We ran HSE06 on a neutral missing S atom (VS) (next to 1 Cd and 3 Zn) in Cd2 S3 Te3 Zn4 (P3m1, trigonal) (48-atom supercell, elemental reference states) (remark: doubtful: it includes the strain energy of another functional's geometry) and found that its E_form is 3.1 eV. When a neutral missing Al atom (VAl) in Al1 Cu2 Pt1 (P4/mmm, tetragonal) (32-atom supercell, elemental reference states) is calculated with r2SCAN, the E_form is 1.8 eV.